Simulation summary

Task: estimate the HSE06 hybrid DFT result for the (01-12) face of aluminum germanide (Al6Ge5) (R-3c, No. 167) (Al termination above Ge, from the bulk band edges).
Answer: conduction band minimum below the vacuum level 4.1 eV

Q: What does HSE06 hybrid DFT give for the (010) face of calcium magnesium boride (CaMgB14) (Imma, No. 74) (CaMg termination above B, from the bulk band edges)?
A: The conduction band minimum below the vacuum level is 2.2 eV.

Task: estimate the r²SCAN+rVV10 result for the (100) face of cesium aluminum phosphide (Cs3AlP2) (P2_1/c, No. 14) (Cs termination above Cs and P, from the bulk band edges).
Answer: conduction band minimum below the vacuum level 0.7 eV

Task: estimate the r²SCAN+rVV10 result for the (001) face of silver mercury tin sulfide (Ag2HgSnS4) (I-42m, No. 121) (a half layer of Ag termination above 2 S, from the bulk band edges).
Answer: conduction band minimum below the vacuum level 5.1 eV

Q: What does r²SCAN+U give for the (01-12) face of barium cobalt oxide (BaCoO2) (P3_121, No. 152) (O termination above O and Co, from the bulk band edges)?
A: The conduction band minimum below the vacuum level is 2.2 eV.

Task: estimate the r²SCAN+rVV10 result for a Sn(SCN)F(010) slab (Pnma, No. 62) (a half layer of Sn(SCN)F termination above Sn(SCN)F, from the bulk band edges).
Answer: conduction band minimum below the vacuum level 2.7 eV

Task: estimate the HSE06 hybrid DFT result for a CuPt-ordered InGaAs2(01-18) slab (InGaAs termination above As, from the bulk band edges).
Answer: conduction band minimum below the vacuum level 4.5 eV

Q: What does r2SCAN meta-GGA give for the (10-11) surface of MgRhF6 (R-3) (ending in half a plane of Mg over F, from the bulk band edges)?
A: The conduction band minimum below the vacuum level is 7.8 eV.

Q: What does r²SCAN+U give for a Ca2CoSi2O7(100) slab (P-42_1m, No. 113) (O termination above Ca, from the bulk band edges)?
A: The conduction band minimum below the vacuum level is 2.5 eV.

Q: What does HSE06 hybrid DFT give for the (11-2) surface of LiGeTaO5 (C2/c) (ending in O over O and Li, from the bulk band edges)?
A: The conduction band minimum below the vacuum level is 3.2 eV.

Task: estimate the HSE06 hybrid DFT result for the (101) surface of CuRhSiS4 (Imma) (ending in half a plane of Si over Cu, from the bulk band edges).
Answer: conduction band minimum below the vacuum level 4.2 eV

Q: What does HSE06 hybrid DFT give for the (011) face of TlPbI3 (thallium lead iodide) (Cmcm, No. 63) (I termination above I and I, from the bulk band edges)?
A: The conduction band minimum below the vacuum level is 3.8 eV.

Q: What does HSE06 hybrid DFT give for a cristobalite-type boron arsenate(112) slab (O termination above 2 O, from the bulk band edges)?
A: The conduction band minimum below the vacuum level is 4.3 eV.

Q: What does r2SCAN meta-GGA give for the (101) surface of Ti2Mn2CoIrSi2 (P-4m2) (ending in 2 Ti over CoIr, from the bulk band edges)?
A: The conduction band minimum below the vacuum level is 3.1 eV.

Task: estimate the HSE06 hybrid DFT result for the (11-20) face of indium gallium oxide (In3GaO6) (R-3, No. 148) (In termination above O, from the bulk band edges).
Answer: conduction band minimum below the vacuum level 3.9 eV

Experimentally, BaSe (cubic, Fm-3m) has an electron affinity of 0.95 eV (298 K).
Q: What does HSE06 hybrid DFT give for the (211) surface of BaSe (Pm-3m) (ending in half a plane of BaSe over BaSe, from the bulk band edges)?
A: The conduction band minimum below the vacuum level is 2.2 eV.

Task: estimate the r2SCAN meta-GGA result for the (100) surface of SrCaZnAsP (Cmc21) (ending in SrCaZnAsP over SrCaZnAsP, from the bulk band edges).
Answer: conduction band minimum below the vacuum level 2.8 eV

Q: What does HSE06 hybrid DFT give for the (001) surface of La3NbO7 (Cmcm) (ending in La2O3 over 2 O, from the bulk band edges)?
A: The conduction band minimum below the vacuum level is 0.5 eV.

Q: What does r2SCAN meta-GGA give for a Ba3ZnON2(001) slab (P4/mmm, No. 123) (Ba termination above N, from the bulk band edges) (remark: The ionisation energy lies outside the usual range, so it may be wrong)?
A: The conduction band minimum below the vacuum level is 0.4 eV.

When SiC (4H, P63mc) is measured, the electron affinity is 3.55 eV.
Q: What does HSE06 hybrid DFT give for the (10-11) surface of 14H-SiC (P3m1) (ending in Si (out of Si2C2) over SiC (out of Si3C3), C (out of SiC), Si (out of SiC), Si2C2 (out of Si3C3) and Si2C2, from the bulk band edges)?
A: The conduction band minimum below the vacuum level is 3.5 eV.

Task: estimate the r²SCAN+rVV10 result for the (101) surface of CuGaTeSe (I212121) (ending in Cu over Se, from the bulk band edges).
Answer: conduction band minimum below the vacuum level 4.4 eV

Task: estimate the r²SCAN+rVV10 result for the (130) face of HfSe3 (hafnium triselenide) (Cmcm, No. 63) (Se termination above Se and HfSe, from the bulk band edges).
Answer: conduction band minimum below the vacuum level 5.0 eV

Q: What does r2SCAN meta-GGA give for a EuMoO4F(010) slab (P2_1/c, No. 14) (O termination above O, from the bulk band edges)?
A: The conduction band minimum below the vacuum level is 8.1 eV.

Task: estimate the r²SCAN+U result for an ilmenite cobalt titanate(10-11) slab (O termination above Co, from the bulk band edges).
Answer: conduction band minimum below the vacuum level 3.4 eV